First-principles data

the orthorhombic Pt1 Si2 Zr1 (010) surface (space group Pmc21) (20.8 Å film) was studied in DFT (PBE) (remark: doubtful: it includes the strain energy of another functional's geometry), where its surface energy equals 2.3 J/m².

the cubic Ag2 Cd1 Li1 (110) surface (space group Fm-3m) (4.7 Å film) was studied in DFT (PBE), where its surface energy equals 0.6 J/m².

Within PW91, the (11-20) surface of NaHFCl (space group R3m) (8.1 Å film) (remark: doubtful: it includes the strain energy of another functional's geometry) is found to have a surface energy of 0.1 J/m².

the tetragonal B1 Ni2 (101) surface (space group I4/mcm) (4.8 Å film) was studied in PET-OMat-S (machine-learned potential), where its surface energy equals 2.3 J/m².

Within DFT (LDA), the (010) surface of Ir5CoAl6 (space group Cmmm) (19.1 Å film) (remark: doubtful: it includes the strain energy of another functional's geometry) is found to have a surface energy of 2.4 J/m².

Within PET-OMat-S (machine-learned potential), the (100) surface of TaNiAl2 (space group I-4m2) (7.6 Å film) is found to have a surface energy of 1.8 J/m².

the monoclinic ordered In0.5Ga0.5Sb (010) surface (space group Cm) (8.7 Å film) was studied in MACE-MPA-0 (machine-learned potential), where its surface energy equals 0.3 J/m².

Within DFT (PBE), the (110) surface of TaCo2Ag (space group Fm-3m) (8.5 Å film) is found to have a surface energy of 1.9 J/m².